DFT results

With LAK on r²SCAN geometries, we obtain for an O atom (bonded to 2 In and 2 Zn; 3.37 Å from the defect) at an O vacancy (charge +2; the missing O was bonded to 2 In, 1 Ga and 1 Zn; nearest metals In at 2.3 Å, In at 2.3 Å, Zn at 2.5 Å, Ga at 2.9 Å and Ga at 3.2 Å) in amorphous InGaZnO4 (remark: such values missed their lab check; a learned potential made the glass) a ¹⁷O quadrupole coupling constant (C_Q) of 3.04 MHz.